stannite-type Cu$_{2}$ZnSnSe$_{4}$, Pt$_{Cu}$ center, on 1 of 10 sublattice sites / r2SCAN / calculated E$_{LUMO}$ − E$_{HOMO}$: 0.000 eV
In$_{4}$AlP$_{4}$Sb (space group Cm, #8) / HSE06 / calculated E$_{LUMO}$ − E$_{HOMO}$: 0.050 eV
Na3VBr6 (space group C2) / HSEsol / calculated E$_{LUMO}$ − E$_{HOMO}$: 2.609 eV / maximum site-projected spin moment: 1.945 μ_B
In$_{4}$N$_{3}$As (space group P3m1, #156), V$_{N}^{×}$ center (site 1 of 3), cell size N$_{atoms}$ = 32 / HSE06 / calculated E$_{LUMO}$ − E$_{HOMO}$: 0.000 eV
AlN, vanadium substitutional on Al, on 1 of 36 sublattice sites / GW (G₀W₀@r2SCAN) / calculated E$_{LUMO}$ − E$_{HOMO}$: 2.985 eV
InGa2Al4N7 (space group R3m), neutral Al vacancy (site 3 of 4), 42-atom cell / DSH / calculated E$_{LUMO}$ − E$_{HOMO}$: 0.803 eV / total magnetic moment per cell: 3 μ_B / maximum site-projected spin moment: 0.628 μ_B
rock-salt SnSe (space group Fm-3m), Pb substituting for Sn, 1 in 16 / PBEsol (remark: doubtful: the k-points may have missed a band edge, or a crossing of bands) / calculated E$_{LUMO}$ − E$_{HOMO}$: 0.041 eV
CdHg2ZnTe4 (space group P1), neutral Cd vacancy, 32-atom cell / PBEsol / calculated E$_{LUMO}$ − E$_{HOMO}$: 0.000 eV / calculated width of the largest electronic gap close to E$_{F}$: 0.279 eV
LaBiTe (space group P4/nmm, #129) / HSE06 / calculated E$_{LUMO}$ − E$_{HOMO}$: 0.146 eV
ordered Hf$_{0.2}$Zr$_{0.8}$Se$_{2}$ (space group C2/m, #12), P$_{Se}$ center (site 3 of 5), on 1 of 30 sublattice sites / GFN1-xTB (tight binding) (remark: doubtful: it relaxed to a cell whose proportions differ from the given one's by over 8%) / calculated E$_{LUMO}$ − E$_{HOMO}$: 0.000 eV
ScInAl$_{6}$N$_{8}$ (space group C2/m, #12), P$_{N}$ center (site 3 of 4), 12.5% P substitution / HSE06 (remark: doubtful: the step to a band edge, which was taken from another method's bands, may not hold here) / calculated E$_{LUMO}$ − E$_{HOMO}$: 0.000 eV
PdSnS (space group P2$_{1}$3, #198), V$_{S}^{×}$ center, cell size N$_{atoms}$ = 24 / r2SCAN / calculated E$_{LUMO}$ − E$_{HOMO}$: 0.093 eV
SnGe$_{4}$Si$_{7}$ (space group P3m1, #156), Sn$_{i}^{×}$ center, cell size N$_{atoms}$ = 36 / HSE06 / calculated E$_{LUMO}$ − E$_{HOMO}$: 0.000 eV
InGa6Sb7 (space group Cm), neutral In-on-Ga antisite (site 5 of 6), 42-atom cell / PBEsol (remark: doubtful: it relaxed to a cell whose proportions differ from the given one's by over 8%) / calculated E$_{LUMO}$ − E$_{HOMO}$: 0.000 eV
ordered Zr$_{0.2}$Ti$_{0.8}$S$_{2}$ (space group P$\bar{3}$m1, #164) / LDA / calculated E$_{LUMO}$ − E$_{HOMO}$: 0.000 eV
HfGeO$_{4}$ (space group P4/nbm, #125), Y$_{Hf}$ center, on 1 of 8 sublattice sites / DSH / calculated E$_{LUMO}$ − E$_{HOMO}$: 0.000 eV / total magnetic moment per cell: 1 μ_B / maximum site-projected spin moment: 0.058 μ_B